## monoclinic double perovskite HoO6SbSr2
r²SCAN results
NN Sb–O separation: 1.99 Å
NN Ho–O separation: 2.21 Å
NN Sr–O separation: 2.54 Å

## BaIrO4 (space group P-1)
r²SCAN results
NN Ir–O separation: 1.80 Å
NN Ba–O separation: 2.63 Å

## AlPSi (space group P3m1, no. 156)
r²SCAN results
NN Si–P separation: 2.29 Å
NN Al–P separation: 2.35 Å
Si–Si nearest-neighbor distance: 2.36 Å

## Ba4Br6O (space group P6_3mc, no. 186)
r2SCAN+rVV10 results
NN Ba–O separation: 2.51 Å
NN Ba–Br separation: 3.27 Å